First-principles data

* Sc2SiGeSe6 [No. 146], -1.5% biaxial strain in the (0001) plane: TM calculated band gap 1.13 eV
* beta-RbSiH3: PBEsol mean electron mass 0.90 electron masses